Computed values

With GGA-PBEsol, we obtain for AuCu3-type GdSn3 (remark: not the ground state) a total magnetic moment per atom of 1.69 μ_B/atom.

Calculations on CrPO4 in Cmcm (at 15 GPa) with GGA-PBEsol yield a total magnetic moment per atom of 0.50 μ_B/atom.

With SCAN+rVV10, we obtain for Co3Ni2 in #166 a total magnetic moment per atom of 1.39 μ_B/atom. Experimentally, Co0.6Ni0.4 (alloy, Fm-3m) has a saturation moment per atom of 1.33 μB.

With GGA-PBEsol, we obtain for V3FeCo4 in I4/mmm (at 7.5 GPa) (remark: doubtful) a total magnetic moment per atom of 0.00 μ_B/atom.